compound; case; theory; remark; result
gaseous OsBr; name: osmium monobromide; ωB97M-V//ωB97X-D3(BJ); "not checked against measurements; includes a large, rough spin-orbit shift"; "vertical ionization energy 8.47 eV; ionization energy (adiabatic) 8.47 eV; vertical electron affinity 1.55 eV; AEA 1.78 eV"
gaseous CdF; name: cadmium monofluoride; PBE0-D3(BJ)//ωB97X-D3(BJ); not checked against measurements; "vertical ionization energy 9.15 eV; ionization energy (adiabatic) 9.06 eV; vertical electron affinity 1.92 eV; AEA 2.06 eV; VDE (anion) 2.26 eV"
gaseous AlMe2(OH2); name: aquadimethylaluminium; B2GP-PLYP-D3(BJ)//ωB97X-D3(BJ); not checked against measurements; "vertical ionization energy 6.04 eV; ionization energy (adiabatic) 4.90 eV; vertical electron affinity 0.24 eV; adiabatic electron affinity for forming the anion as weakly bound fragments 0.75 eV; vertical detachment energy (VDE) of the anion as a loosely bound fragment complex 1.48 eV"
gaseous AsF2Br; name: bromodifluoroarsine; ωB97M-V//ωB97X-D3(BJ); -; vertical ionization energy 11.14 eV
gaseous SnH2(AsH3); name: (arsine)dihydridotin; PBE0-D3(BJ)//ωB97X-D3(BJ); not checked against measurements; "vertical ionization energy 7.96 eV; ionization energy (adiabatic) 7.46 eV; AEA 0.83 eV; VDE (anion) 1.27 eV"
gaseous MoO2I; name: iododioxomolybdenum; ωB97M-V//ωB97X-D3(BJ); not checked against measurements; "vertical ionization energy 9.36 eV; ionization energy (adiabatic) 9.12 eV; AEA 2.81 eV"
gaseous GeH3(OtBu); name: (tert-butoxy)germane; ωB97M-V//ωB97X-D3(BJ); not checked against measurements; "vertical ionization energy 9.63 eV; ionization energy (adiabatic) 9.04 eV"
gaseous ZnMe(GeH3); name: (germyl)(methyl)zinc; PBE0-D3(BJ)//ωB97X-D3(BJ); not checked against measurements; "vertical ionization energy 8.94 eV; ionization energy (adiabatic) 8.42 eV; AEA 0.08 eV; VDE (anion) 0.80 eV"
gaseous HfCl3(OMe); name: trichloro(methoxo)hafnium; B2GP-PLYP-D3(BJ)//ωB97X-D3(BJ); not checked against measurements; "vertical ionization energy 11.46 eV; ionization energy (adiabatic) 10.74 eV; AEA 0.53 eV; VDE (anion) 2.01 eV"
gaseous TaF3(NH2); name: amidotrifluorotantalum; PBE0-D3(BJ)//ωB97X-D3(BJ); not checked against measurements; "vertical ionization energy 7.94 eV; ionization energy (adiabatic) 6.75 eV; vertical electron affinity 0.32 eV; AEA 1.24 eV; VDE (anion) 1.73 eV"
gaseous CaMe2; name: dimethylcalcium; B2GP-PLYP-D3(BJ)//ωB97X-D3(BJ); not checked against measurements; "vertical ionization energy 7.31 eV; ionization energy (adiabatic) 6.97 eV; vertical electron affinity 0.50 eV; AEA 0.65 eV; VDE (anion) 0.71 eV"
gaseous SnHMe3; name: hydridotrimethyltin; ωB97M-V//ωB97X-D3(BJ); not checked against measurements; "vertical ionization energy 9.88 eV; ionization energy (adiabatic) 8.87 eV"